Computed values

Compound	Case	Functional	Remark	θeq(200 °C, 10 Pa NH₃) [per nm²]	θeq(300 °C, 10 Pa NH₃) [per nm²]	θeq(400 °C, 10 Pa NH₃) [per nm²]
NH₃ adlayer on the Ir(100) surface	lateral cell area: 1.19 nm²	harmonic free energies on optB88-vdW//rev-vdW-DF2	rough, and ignores reactions	0.8	0.8	0.0